Simulation summary

Formula; Case; Method; Remark; Result
Si(100)-(2×1), with one Cl on each dimer atom; "etch step Cl(g) → Cl (on its neighbour Si), with the surface's C-Si (the named bond) parted (the first reaction of Cl• near the C-Si dimer bond of (*Si)2(*SiCl)CCl; C in place of the reacting Si atom), 1.18 nm² cell"; rev-vdW-DF2//r²SCAN+rVV10; "not checked against measurements; without the halogen atom's spin-orbit coupling"; initial-state adsorption energy E_ads (negative values indicate binding) -0.43 eV
OH-terminated α-cristobalite SiO₂(101) with 4.9 OH nm⁻² as single silanols; "reaction O-Si(SiCl3)Cl2* + H2O → O-SiCl2(OH)* + SiHCl3 (co-reactant's ligand exchange; following O-H* + Si2Cl6 → O-Si(SiCl3)Cl2* + HCl; the grafted Si is bonded to one O of the surface; SiCl3 = trichlorosilyl), slab area 1.63 nm² per cell"; RPBE//r²SCAN+rVV10; not checked against measurements; "initial-state adsorption energy ΔE_ads (negative if energetically favourable) -0.41 eV; reaction energy from separated reactants to separated products at the most favorable site found -1.41 eV"
Ge(100) (2×1) dimer surface, one OH and one H per dimer, OH on the same-side atom of successive dimers; reaction O-H* + SiH(NMe2)3 → O-SiH(NMe2)2* + HNMe2 (first ligand exchange), periodic surface cell, 1.28 nm²; r²SCAN+rVV10; not checked against measurements; "binding energy before reaction (negative if bound) -0.84 eV; energy of reaction between isolated reactants and isolated products -0.96 eV; reaction energy at the most stable site found, from separated reactants to separated products -1.18 eV; pre-desorption reaction energy, from separated reactants to adsorbed products -1.16 eV; desorption energy of the volatile product 0.20 eV"
bare α-Al2O3(0001); reaction SiH2Cl2 → SiH2Cl* + Cl* (dissociative adsorption), slab area 1.37 nm² per cell; HSE06-D3(BJ)//r²SCAN+rVV10; not checked against measurements; "initial-state adsorption energy ΔE_ads (negative if energetically favourable) -1.09 eV; ΔE_rxn (separated reactants → product) -2.02 eV; ΔE_rxn relative to the separated reactants, best site found -2.58 eV"